DFT results

monoclinic SrY4Pt4 (space group No. 12) was studied in PET-OMAD-S (machine-learned potential), where its volume equals 24.8 Å3/atom.
RuCuO4 (space group P21/c) was studied in SevenNet-0 (machine-learned potential), where its volume equals 10.5 Å3/atom.
Within DFT-PBEsol, Au3AgIn5 (space group I-4m2) is found to have a volume of 22.6 Å3/atom.
Mg2Hg2SeS3 (space group Pm) was studied in mBEEF, where its volume equals 25.1 Å3/atom.
tetragonal La10Co2InSn (space group No. 139) was studied in DFT-r2SCAN, where its volume equals 29.7 Å3/atom.
Within DFT-PBEsol, monoclinic ordered CdGa4P4Se0.5S0.5 (space group No. 6) is found to have a volume of 21.1 Å3/atom.
tetragonal ordered Zr0.5Hf0.5SiBi (space group No. 99) was studied in DFT-PBEsol, where its volume equals 20.8 Å3/atom.
Within DFT-HSE06, Ca2PtLi (space group Cm) is found to have a volume of 28.1 Å3/atom.